DFT results

1. Co3Ru (P4/mmm, tetragonal), using the MnCo3 cell parameters: LDA N(E) within ~0.2 eV of EF 1.653 states/eV per atom, spin polarisation near the Fermi level -45.25 %, largest on-site spin moment 1.563 Bohr magnetons
2. SnPt2Y (P63/mmc, hexagonal), uniaxial [1-100] strain of +1.5%: PBEsol N(E) within ~0.2 eV of EF 0.450 states/eV per atom, strain energy per atom 2.055 meV atom⁻¹, σ (uniaxial, tension positive) 2.185 GPa
3. WAu5 (P-62m), +2.4% biaxial strain in the (0001) plane: vdW-DF N(E) within ~0.2 eV of EF 0.644 states/eV per atom, strain energy per atom 13.28 meV atom⁻¹, mean biaxial stress (tension positive) 4.447 GPa
4. Cd4Pt (Ccce, orthorhombic): HSE06 N(E) within ~0.2 eV of EF 0.351 states/eV per atom
5. TiZrSe3Te (Cm, monoclinic), -2% biaxial strain parallel to (100): TM N(E) within ~0.2 eV of EF 0.234 states/eV per atom
6. NiRuF6 (R-3, rhombohedral): PBEsol N(E) within ~0.2 eV of EF 0.562 states/eV per atom, spin polarisation near the Fermi level -99.91 %, largest on-site spin moment 1.675 Bohr magnetons
7. Al2Au2Ba (P4/nmm, tetragonal), P = 2 GPa: PBEsol N(E) within ~0.2 eV of EF 0.587 states/eV per atom
8. Ag2IrBr6 (Fm-3m), on the lattice of K2IrBr6: PBEsol N(E) within ~0.2 eV of EF 0.756 states/eV per atom
9. PtSr2I (P21/m, monoclinic): vdW-DF2 N(E) within ~0.2 eV of EF 0.398 states/eV per atom
10. PtRu (P4/mmm, tetragonal), shear strain of +2.25% between the [001] and [100] directions: GW (G0W0 from PBE) N(E) within ~0.2 eV of EF 1.371 states/eV per atom, Fermi velocity averaged over the Fermi surface 4.670 10⁵ m/s
11. AlGa2P2As (I4/mmm, tetragonal), using the In2AlP2As cell parameters: optB88-vdW N(E) within ~0.2 eV of EF 0.575 states/eV per atom
12. CeFeSi (P4/nmm), +2.25% biaxial strain in the (001) plane: PBEsol (remark: doubtful) N(E) within ~0.2 eV of EF 1.824 states/eV per atom